DFT results

| crystal | space group | system | method | density of states within about 0.2 eV of the Fermi energy [states/eV per atom] |
|---|---|---|---|---|
| (100) GeSiCSn surface | Pmm2 | 9.0 Å thick | r2SCAN+SOC | 0.164 |
| Ni2SnTe2 | P6_3/mmc | freestanding sheet, 2-layer | HSE06+D3(BJ) | 0.428 |